Simulation summary

Formula, Space group, Case, Functional, Remark, Result, measured
Mg3ZnSi2O8, Cm, -, DFT-PBEsol, -, average high-frequency dielectric constant 3.575; static refractive index n(0) averaged over directions 1.891, -
ordered Zn0.25Cd0.75Te, P3m1, -, DFT-PBEsol, doubtful, average high-frequency dielectric constant 8.778; static refractive index n(0) averaged over directions 2.963, -
CsNaCdO2, C2/m, -, N12, -, average high-frequency dielectric constant 3.927; static refractive index n(0) averaged over directions 1.982, -
KRbLi2I4, Amm2, -, DFT-PBEsol, -, average high-frequency dielectric constant 3.198; static refractive index n(0) averaged over directions 1.788, -
CdZn3SeTe3, R3m, at 4 GPa, DFT-PBEsol, doubtful, average high-frequency dielectric constant 8.593; static refractive index n(0) averaged over directions 2.931, -
Mg2Cd4Se3STe2, P1, -, DFT-PBEsol, doubtful, average high-frequency dielectric constant 6.751; static refractive index n(0) averaged over directions 2.598, -
RbNaMg2As2, P4mm, -, SG4, doubtful, average high-frequency dielectric constant 7.987; static refractive index n(0) averaged over directions 2.826, -
ZrGe2O6, P-31m, +6.75% shear deformation between [11-20] and [0001], DFT (LDA), -, average high-frequency dielectric constant 4.619; static refractive index n(0) averaged over directions 2.149, -
Y2ScInN4, Cmmm, -, DFT-PBEsol, doubtful, average high-frequency dielectric constant 10.15; static refractive index n(0) averaged over directions 3.186, -
La2SSeH2, P-3m1, -, DFT-r2SCAN, -, average high-frequency dielectric constant 6.963; static refractive index n(0) averaged over directions 2.639; optical anisotropy Δn (ne − no) -0.052, -
MgZn3Ge2O8, R-3m, -, DFT-r2SCAN, -, average high-frequency dielectric constant 3.879; static refractive index n(0) averaged over directions 1.970; optical anisotropy Δn (ne − no) 0.024, -
orthorhombic potassium cyanide, Pmmn, +6.75% shear deformation between [001] and [100], DFT (LDA), -, average high-frequency dielectric constant 2.113; static refractive index n(0) averaged over directions 1.454, "unstrained KCN (cubic, Fm-3m): refractive index = 1.41 (at 589 nm)"
RbScGeCl6, P312, -, GAM, -, average high-frequency dielectric constant 3.093; static refractive index n(0) averaged over directions 1.759; optical anisotropy Δn (ne − no) -0.213, -
ScBiO4, P2/c, -, DFT-PBEsol, doubtful, average high-frequency dielectric constant 6.329; average κL at room temperature 9.934 W/mK; orientation-averaged phonon thermal conductivity at room temperature for isotopically pure material 9.939 W/mK; static refractive index n(0) averaged over directions 2.516, -
Ag2ZnSiSeS3, P1, -, DFT-r2SCAN, -, average high-frequency dielectric constant 6.160; static refractive index n(0) averaged over directions 2.482, -
Ga2Al3As3Sb2, Imm2, -, DFT-PBEsol, doubtful, average high-frequency dielectric constant 12.63; static refractive index n(0) averaged over directions 3.554, -